Task: estimate the r2SCAN on r2SCAN+rVV10 geometries result for the α-cristobalite SiO₂(101) surface with 2.4 OSi(CH3)3 and 2.4 OH groups per nm² (remark: one of several forms of this termination).
Answer: electronic contribution to the out-of-plane dielectric constant at a thin slab's midplane 2.2

Task: estimate the B3LYP-D4/C-PCM result for the first transition state in the aqueous cleavage of the Si-N bond of Si(NH2)(OH)2-N(SiH3)2 (a cluster model of silicon nitride) by water (3 further explicit waters, in pure water, associative path; at this point: Si-O forms and 2 H transfers).
Answer: Si(central)–N(leaving) bond length 1.750 Å, magnitude of the imaginary frequency ν‡ 1075 cm-1, interatomic distance r(Si-O) for the developing bond 1.947 Å and ∠(incoming group···central atom–leaving group) 93 deg

Q: What does optB88-vdW//rev-vdW-DF2 give for H₂O(ads) → OH(ads) + H(ads) on acetylacetonate-covered Ru(101̄5) (1.8 ligands/nm²) (1.69 nm² cell, acac: acetylacetonate) (remark: the same calculation in rev-vdW-DF2 missed its lab check on clean surfaces' barriers; the barrier may be far too high, as the path may not begin at the reactant's lowest pose; any barrier to entering the layer is left out)?
A: The apparent activation energy relative to the gas-phase reactant is -0.09 eV.

Q: What does r2SCAN+rVV10 give for t-HfO₂:La (P42/nmc) with 12.5% La on the cation sublattice and 3.12% charge-compensating V_O on the O sublattice (film constrained in plane to the (001) net of the polar phase, biaxially strained by -2%, own lowest-energy orientation, alloy modeled by one Hf₂₈La₄O₆₂ SQS) (remark: the tetragonal cell is distorted, and is tetragonal only on average)?
A: The effective coordination number of lanthanum is 7.5, the average bond length of La is 2.427 Å, the effective coordination number of hafnium is 6.6, the average bond length of Hf is 2.129 Å, the effective coordination number of oxygen is 3.3 and the average bond length of O is 2.144 Å.

Q: What does r2SCAN+rVV10//rev-vdW-DF2 give for the dissociation of adsorbed CH₃OH into adsorbed CH₂OH and H on Mo(321) (remark: the same calculation in rev-vdW-DF2 missed its lab check)?
A: The E_a from the adsorbed reactant is 0.69 eV and the apparent activation energy relative to the gas-phase reactant is -0.50 eV.

Task: estimate the LAK with a full core hole on r2SCAN geometries result for an O atom (neighbours Ga at 1.83 Å (which has 4 O), Ga at 1.87 Å (3 O), Zn at 1.90 Å (4 O); 3.48 Å from the defect) at an O vacancy (charge 0; the missing O was bonded to 3 In and 1 Ga; nearest metals In at 1.5 Å, Ga at 1.8 Å, In at 2.6 Å, In at 2.7 Å and Ga at 3.2 Å) in low-density amorphous InGaZnO₄ (5.53 g/cm³) (broadened by 1 eV, energy scale aligned to the experimental peak of ZnO) (remark: such values missed their lab check; a learned potential made the glass; includes a lasting rearrangement of the glass).
Answer: onset energy of the oxygen K-edge NEXAFS spectrum at the 0.25 Mb level 532.36 eV, O K-edge XAS centroid (528–548 eV) 538.98 eV, energy position of peak 1 of 3 in the O K-edge X-ray absorption near-edge structure 536.0 eV, E_peak (O K-edge XAS, 2nd of 3 peaks) 537.5 eV and energy of the 3rd of 3 peaks in the O K-edge XAS spectrum 544.0 eV

Task: estimate the r2SCAN on r2SCAN+rVV10 geometries result for a surface Zn atom (bonded to 3 O, and to N of the adsorbate; 0.1 Å above the adsorbate-free surface's top heavy atom; one of 3 alike) beside the adsorbed product of the step Hf(NMe2)3* → Hf(NMe2)2* + NMe2* (earlier: Hf(NMe2)4 dissociates at its bond to NMe2) on clean wurtzite ZnO(101̄0) (0.75 nm⁻² coverage) (remark: the product may have lower forms).
Answer: initial-state Bader charge of Zn (no core hole) 1.24 e, Bader charge of Zn with the core hole (hole charge included) 1.80 e and initial-state ΔBE(Zn 2p3/2) range across like atoms (max − min) 0.12 eV

Task: estimate the LAK on r2SCAN geometries result for a Ga atom (neighbours O at 1.83, 1.83, 1.85 and 1.90 Å; nearest metal Ga at 2.98 Å; 3.55 Å from the defect) at interstitial H (charge 0; as H on metal; nearest metals Zn at 1.7 Å, Zn at 1.9 Å, Zn at 2.7 Å, In at 2.8 Å and Zn at 2.8 Å) in a-InGaZnO (In:Ga:Zn = 1:3:2) (remark: a learned potential made the glass; this form is never the stable one in HSE06).
Answer: local s spin magnetization inside the PAW sphere -0.001 electrons, p-orbital spin population in the atom's PAW sphere -0.001 electrons and d component of the site-projected spin magnetisation (PAW sphere) 0.002 electrons